At the r2SCAN+rVV10 level, Sr3AlSb3 in Pnma shows a mean atoms-in-molecules (AIM) basin volume for Sr of 21.3 Å3, a mean atoms-in-molecules (AIM) basin volume for Al of 12.4 Å3 and a mean atoms-in-molecules (AIM) basin volume for Sb of 52.3 Å3. According to HSE06, NaSnClF2 in P21/m has a calculated electronic band gap of 4.50 eV. At the r²SCAN level, ZrTiNi2Sn2 in Pm shows a formation energy of -0.65 eV/atom. According to r2SCAN+rVV10, La2Y2O in P4/mmm has a hyperbolic spectral bandwidth Δ(ħω) of 0.00 eV and an average imaginary part of the interband relative permittivity (800–2500 nm) of 37. At the r²SCAN level, BaInGa in P-6m2 shows an imaginary part of the interband dielectric function at 3 eV of 12 and an imaginary part of the interband dielectric function at 5 eV of 7.2. At the r²SCAN level, MgAuGa2 in Cmcm shows a hyperbolic spectral bandwidth Δ(ħω) of 0.00 eV and an average imaginary part of the interband relative permittivity (800–2500 nm) of 34. According to r²SCAN, HfCuIn in Cmcm has a calculated electronic band gap of 0.00 eV. According to r²SCAN, Zr3MnFe8 in R3m has a (ρλ)_max (worst transport axis) of 24.7 ×10⁻¹⁶ Ω m² and a degree of transport spin polarisation of 22 %. According to r2SCAN+rVV10, SrCuScTeSe2 in Cmcm has an average Bader charge of Sr of 1.50 e, an average Bader charge of Cu of 0.20 e, an average Bader charge of Sc of 1.77 e, an average Bader charge of Te of -1.04 e and an average Bader charge of Se of -1.21 e. At the r2SCAN+U level, Li3MnV(PO4)2F2 in P-1 shows an average Bader charge of Li of 0.91 e, an average Bader charge of Mn of 1.62 e, an average Bader charge of V of 2.06 e, an average Bader charge of P of 3.88 e, an average Bader charge of O of -1.56 e and an average Bader charge of F of -0.83 e. At the r²SCAN level, Y15HfO24 in C2 shows a total magnetic moment per atom of 0.03 μ_B/atom. At the r2SCAN+rVV10 level, Y6BiSb2Se3 in C2/m shows a V_zz at the Bi nucleus of 3.78 ×10²¹ V/m², an EFG asymmetry parameter η at the Bi site of 0.09, a magnitude of e²qQ/h at the Bi site of 38.6 MHz, a highest-frequency Bi NQR line of 6.43 MHz, a V_zz at the Sb nucleus of 2.37 ×10²¹ V/m² and an EFG asymmetry parameter η at the Sb site of 0.00. According to r²SCAN, ScTi2Al in Cmcm has a maximum spin moment within an atomic sphere of 1.01 Bohr magnetons. According to r²SCAN, Ba2Mg3In4Ga in P-4m2 has an average Bader charge of Ba of 1.19 e, an average Bader charge of Mg of 1.28 e, an average Bader charge of In of -1.42 e and an average Bader charge of Ga of -0.53 e. According to r2SCAN+rVV10 shifted to the HSE06 gap, CdGaAlTe4 in I-4 has a calculated excess of the optical onset over the energy gap of 0.19 eV, an optical absorption edge at 10 μm⁻¹ (direct transitions only) of 2.80 eV, an optical absorption coefficient for vertical transitions at a wavelength of 589 nm of 0.00 per μm and a limiting efficiency of a 0.5-micrometre-thick solar cell based on the direct absorption spectrum of 16.7 %. At the r²SCAN level, Ca10Si6F in I-42m shows a formation energy of -0.89 eV/atom.